Computed values

crystal  functional  remark  thermochemical threshold energy at 0 K [eV]
H-atom loss on electron ionization of gaseous CH4 (products: CH3⁺ + H + 2 e⁻)  CCSD(T)//ωB97X-D3(BJ)  -  14.24
gas-phase dissociative ionization e⁻ + HfCpF3 → HfCpF2 + F⁺ + 2 e⁻  B2GP-PLYP-D3(BJ)//ωB97X-D3(BJ)  not checked against measurements  24.11
gas-phase dissociative ionization e⁻ + Ta(OMe)4 → Ta(OMe)3 + OCH3⁺ (rearranged) + 2 e⁻  r²SCAN-D4//ωB97X-D3(BJ)  not checked against measurements  11.39
gas-phase dissociative ionization e⁻ + TaF5(SMe2) → TaF5 + Me2S⁺ + 2 e⁻  B2GP-PLYP-D3(BJ)//ωB97X-D3(BJ)  not checked against measurements  9.61